| crystal | symmetry | system | functional | direction-averaged lattice contribution to the thermal conductivity at 300 K from Boltzmann transport theory at the r2SCAN level [W m-1 K-1] | κ_lat along the lowest-conductivity axis (T = 300 K, BTE, r²SCAN) [W m-1 K-1] | κph anisotropy ratio (max/min, 300 K, r2SCAN-BTE) | mean relative phonon linewidth at 300 K (dispersion-corrected r2SCAN) [%] |
|---|---|---|---|---|---|---|---|
| Al1 Cu1 Te4 Zn2 | I4̄ | temperature: 300 | Boltzmann equation in r2SCAN+rVV10 | 12.55 | 12.28 | 1.03 | 0.9 |